Simulation summary

Calculations on a Ge atom (in Cl3Ge; bonded to 3 Cl, and to Ge of the surface) of reacted GeCl4 (split into Cl3Ge (on Ge) and Cl (on Si)) on Si0.5Ge0.5(100)-(2×1), with one H on each dimer atom (coverage 0.82 per nm²) with r2SCAN+rVV10 (remark: one random arrangement of the alloy; other products may be lower) yield a shortest Ge–Cl bond of 2.15 Å, a longest Ge–Cl bond of 2.16 Å, a Ge–Ge bond length to the surface of 2.45 Å and a Δz above the uppermost heavy atom of the adsorbate-free surface of 2.4 Å.
With r2SCAN+rVV10, we obtain for a Ge atom (in Cl3Ge; bonded to 3 Cl, and to Ni of the surface) of reacted GeCl4 (split into Cl3Ge (on Al and Ni) and Cl (on Al and Ni)) on pristine NiAl(110) (adsorption density 1.08 nm⁻²) (remark: other products may be lower) a shortest Ge–Cl bond of 2.16 Å, a longest Ge–Cl bond of 2.31 Å, a Ge–Ni bond length to the surface of 2.22 Å and a Δz above the uppermost heavy atom of the adsorbate-free surface of 2.1 Å.